Task: estimate the WC result for orthorhombic Ca₃SnF₂ (Cmcm) ((001) in-plane biaxial strain of +0.8%).
Answer: volume 22.7 Å³ per atom

Q: What does r²SCAN give for rhombohedral BaCaPBr (R3̄m)?
A: The volume is 34.1 Å³ per atom.